Calculated properties

According to LDA, Hf₂SnC MAX phase (P6₃/mmc) (remark: doubtful: it includes the strain energy of another functional's geometry) has a formation enthalpy of -0.87 eV/atom.
According to PBEsol, SnGeO3 (Cmcm) has a formation enthalpy of -1.45 eV/atom.
At the rev-vdW-DF2 level, Sc₄TaCd₅ (P4/mmm) (remark: doubtful: it includes the strain energy of another functional's geometry) shows a formation enthalpy of -0.12 eV/atom.
According to r2SCAN, Pd₁₀InHgSe₂ (I4/mmm) ((001)-plane biaxial strain: +2%) has an average volume per atom of 16.8 Å3/atom.
According to HSE03, Rb₂CsRuF₆ (Fm3̄m) has a net spin moment of 0.10 μB/atom.
According to CHGNet 0.3.0 (machine-learned potential), La₃Cu₂O₇ (I4/mmm) has a G_VRH of 45.85 GPa, a polycrystalline Young's modulus (Hill) of 125.1 GPa, a c11 of 233.2 GPa, a c12 of 104.1 GPa, a c13 of 119.1 GPa and a c33 of 229.6 GPa.
At the r2SCAN level, Fe₆BSi₂ (P6̄2m) (+3% (0001) biaxial strain, out-of-plane dimension fixed) shows a net spin moment of 1.52 μB/atom.
According to r2SCAN, TaZr2C (Cmmm) (remark: without LO-TO splitting) has a highest Γ-point phonon frequency of 685 cm⁻¹.
At the SCAN level, Cu₂NiAl₃ (P4/mmm) shows a mean density of states in a window of roughly ±0.2 eV centred on E_F of 0.205 states/eV per atom.
According to WC, hcp Ga has a mean density of states in a window of roughly ±0.2 eV centred on E_F of 0.386 states/eV per atom, an avg. Fermi velocity v_F of 16.00 10⁵ m/s and a relative energy vs. the Pa3̄ polymorph of -19.41 meV atom⁻¹.
At the HSE06 level, Fe₆GaTl (P4/mmm) ((001)-plane biaxial strain: +1.5%) shows a mean density of states in a window of roughly ±0.2 eV centred on E_F of 0.379 states/eV per atom, a DOS spin polarization near E_F of -36.78 % and a largest on-site spin moment of 3.000 Bohr magnetons.
At the PBEsol level, Cu2Al5 (I4/mmm) (-0.75% biaxial strain in the (100) plane) shows an average volume per atom of 14.5 Å3/atom.